DFT results

## the Σ89 (850)[001] symmetric tilt grain boundary in fcc Ir
PBEsol + Landauer transport results
remark: the same calculation in r2SCAN missed its lab check
areal resistance: 0.500 fΩ m²
⟨R⟩, average electron reflection probability: 50.7 %
area-normalized Landauer conductance: 1.014 ×10¹⁵ S/m²

## the Σ13 (320)[001] symmetric tilt grain boundary in bcc W
r²SCAN + Landauer transport results
remark: this method missed its lab check
areal resistance: 1.20 fΩ m²
⟨R⟩, average electron reflection probability: 50.0 %
area-normalized Landauer conductance: 0.4162 ×10¹⁵ S/m²